Simulation summary

SrPdBr6 in R-3 / DFT-PBEsol / conduction-band effective mass: 1.59 m0
Ba2HFBr2 in P-4m2 / MS2 / conduction-band effective mass: 0.56 m0
C$_{4}$H$_{15}$B$_{11}$Br$_{6}$Ge in #2 / HSE06+D3 / conduction-band effective mass: 0.98 m0
KRb5Ag2Br4 in C2/m, -1.5% uniaxial strain along [100] / DFT-r2SCAN / conduction-band effective mass: 0.68 m0
GeF$_{4}$ in #15 / r2SCAN+D3(BJ) / conduction-band effective mass: 0.71 m0
Ba$_{3}$ZnO$_{4}$ in #167 / DFT-r2SCAN / conduction-band effective mass: 0.95 m0
Mg$_{2}$ZrPbO$_{6}$ in #146, biaxial ε$_{∥}$ = +3%, (0001) plane / DFT-HSE06 / conduction-band effective mass: 0.53 m0
MgZnSe2 in R3m / TASK / conduction-band effective mass: 0.21 m0
BePb4S3Se2 in I4/mmm / DFT-r2SCAN / conduction-band effective mass: 0.43 m0
Ga2Se2Te in I41md, +0.75% biaxial strain in the (001) plane / DFT-HSE06 (remark: doubtful) / conduction-band effective mass: 0.19 m0
Ag2SbInSe4 in Ama2 / EV93 / conduction-band effective mass: 0.35 m0
ilmenite NiTiO$_{3}$ in #148, under an applied pressure of 12 GPa / DFT-PBEsol (remark: doubtful) / conduction-band effective mass: 1.92 m0
C$_{4}$S$_{6}$ in #14 / rVV10 (remark: doubtful) / conduction-band effective mass: 1.67 m0
BaBe$_{2}$MgB$_{2}$O$_{6}$F$_{2}$ in #147 / DFT-PBEsol / conduction-band effective mass: 0.53 m0
KGaS$_{2}$ in #5 / DFT-r2SCAN / conduction-band effective mass: 0.37 m0
As$_{2}$SSe$_{2}$ in #166, -1.2% [11-20] uniaxial strain / r2SCAN+D3(BJ) / conduction-band effective mass: 0.16 m0
dimorphite (As$_{4}$S$_{3}$) in #62, biaxial ε$_{∥}$ = -1%, (001) plane / mBEEF / conduction-band effective mass: 1.28 m0
LuSbO4 in I41/a / DFT-PBEsol / conduction-band effective mass: 0.33 m0
ordered AlAs$_{0.75}$Sb$_{0.25}$ in #160 / N12 / conduction-band effective mass: 0.33 m0
ordered MgGe$_{0.5}$Sn$_{1.5}$O$_{3}$ in #8 / DFT-HSE06 (remark: doubtful) / conduction-band effective mass: 0.52 m0
Ga4P3Bi in I-42m / HLE17 / conduction-band effective mass: 0.05 m0
Li$_{2}$ZnSnS$_{4}$ in #112 / DFT-r2SCAN / conduction-band effective mass: 0.37 m0
Bi$_{2}$SeO$_{6}$ in #68 / WC / conduction-band effective mass: 0.48 m0
Ag$_{2}$PbSiSe$_{2}$Te$_{2}$ in #5 / DFT (LDA) / conduction-band effective mass: 0.46 m0